Computed values

According to r2SCAN molecular dynamics, the recoil ejection of H2O from the surface of hydroxylated monoclinic HfO2(-111), with 2.3 terminal OH, 2.3 bridging OH and 2.3 H2O per nm² (whole H2O group kicked along the outward surface normal, 1 O–Hf bond to the surface, group's O atom 0.25 Å below the topmost atom, 1.31 nm² cell, 0 K) (remark: not checked against measurements) has an estimated kinetic energy of outward center-of-mass motion of escaped H2O for a recoil of 2.644 eV of 1.09 eV.